At the RPBE + dilute-defect thermodynamics level, Al8Mo3 (C2/m) (0.2 at.% excess Mo, cell with β = 101°) (remark: the same calculation in r2SCAN missed its lab check on diffusion in compounds) shows an effective activation energy for diffusion via Al vacancies along the b axis at 300 °C (formation + migration) of 2.15 eV and an apparent activation energy for b-axis diffusion at 300 °C, Al interstitial mechanism, formation plus migration of 4.16 eV.
At the RPBE + dilute-defect thermodynamics level, Ni5Al3 (Cmmm) (0.2 at.% excess Al, with the a axis shorter than b) (remark: the same calculation in r2SCAN missed its lab check on diffusion in compounds; a lower path may exist) shows a total effective barrier to diffusion via V_Al in the a direction at 300 °C, formation and migration included of 3.77 eV, an Ea = E_f + Em for diffusion along [100] mediated by Al antisite-vacancy pairs at 300 °C, effective value of 2.71 eV, an effective diffusion activation energy parallel to a at 300 °C, divacancy mechanism, including formation and migration terms of 3.68 eV and an effective activation energy for Al interstitial-mediated diffusion along the a axis at 300 °C (formation + migration) of 4.23 eV.
At the RPBE + dilute-defect thermodynamics level, zirconium trialuminide (Al3Zr) (I4/mmm) (0.2 at.% excess Al, D023 structure) (remark: the same calculation in r2SCAN missed its lab check on diffusion in compounds) shows a Q_eff(V_Al, ⟂ c, 300 °C) = E_f + Em of 2.79 eV, a Q_eff(V_Zr, ⟂ c, 300 °C) = E_f + Em of 3.33 eV, an Ea = E_f + Em for diffusion in the ab plane mediated by Zr antisite-vacancy pairs at 300 °C, effective value of 6.18 eV, an Ea,eff(Al_i, basal, 300 °C), formation + migration of 2.45 eV and an Ea,eff(Zr_i, basal, 300 °C), formation + migration of 6.43 eV.
At the r2SCAN + dilute-defect thermodynamics level, Pd2Al3 (P-3m1) (0.2 at.% excess Al) (remark: this method missed its lab check on diffusion in compounds) shows a Q_eff(V_Al, ⟂ c, 300 °C) = E_f + Em of 3.35 eV, a Q_eff(V_Pd, ⟂ c, 300 °C) = E_f + Em of 2.83 eV, an Ea,eff(Al_i, basal, 300 °C), formation + migration of 1.43 eV and an Ea,eff(Pd_i, basal, 300 °C), formation + migration of 3.15 eV.
According to RPBE + dilute-defect thermodynamics, OsAl (Pm-3m) (0.2 at.% excess Al) (remark: the same calculation in r2SCAN missed its lab check on diffusion in compounds; uses lower magnetic states in which it wasn't relaxed) has an Ea,eff(V_Al, 300 °C), formation plus migration of 5.38 eV, an Ea,eff(V_Os, 300 °C), formation plus migration of 3.55 eV, an apparent diffusion activation energy at 300 °C, Al antisite–vacancy complex mechanism, formation plus migration of 3.30 eV and an Arrhenius activation energy of diffusion by Os interstitials at 300 °C, including defect formation and migration of 6.53 eV.
According to RPBE + dilute-defect thermodynamics, Cu3Al (Pmmn) (0.2 at.% excess Cu, with the a axis shorter than b) (remark: the same calculation in r2SCAN missed its lab check on diffusion in compounds) has an effective activation energy for diffusion via Al vacancies along the b axis at 300 °C (formation + migration) of 1.93 eV, an effective activation energy for diffusion via Cu vacancies along the b axis at 300 °C (formation + migration) of 1.65 eV, an Arrhenius activation energy of Db for the Cu antisite-vacancy pair at 300 °C, including defect formation and migration of 1.82 eV and an apparent activation energy for b-axis diffusion at 300 °C, Cu interstitial mechanism, formation plus migration of 2.82 eV.
According to RPBE + dilute-defect thermodynamics, ZrAl (Cmcm) (0.2 at.% excess Al) (remark: the same calculation in r2SCAN missed its lab check on diffusion in compounds) has a total effective barrier to diffusion via V_Al in the a direction at 300 °C, formation and migration included of 4.52 eV, a total effective barrier to diffusion via V_Zr in the a direction at 300 °C, formation and migration included of 3.58 eV, an Ea = E_f + Em for diffusion along [100] mediated by Al antisite-vacancy pairs at 300 °C, effective value of 3.41 eV, an Ea = E_f + Em for diffusion along [100] mediated by Zr antisite-vacancy pairs at 300 °C, effective value of 6.30 eV, an effective activation energy for Al interstitial-mediated diffusion along the a axis at 300 °C (formation + migration) of 2.34 eV and an effective activation energy for Zr interstitial-mediated diffusion along the a axis at 300 °C (formation + migration) of 5.11 eV.
At the PBEsol + dilute-defect thermodynamics level, CuAl (C2/m) (0.2 at.% excess Cu, cell with β = 125°) (remark: the same calculation in r2SCAN missed its lab check on diffusion in compounds) shows an effective activation energy of Al vacancy diffusion along the c axis at 300 °C (formation + migration) of 1.72 eV, an effective activation energy of Cu vacancy diffusion along the c axis at 300 °C (formation + migration) of 1.92 eV, an effective activation energy of Al interstitial diffusion along the c axis at 300 °C (formation + migration) of 2.26 eV and an effective activation energy of Cu interstitial diffusion along the c axis at 300 °C (formation + migration) of 1.90 eV.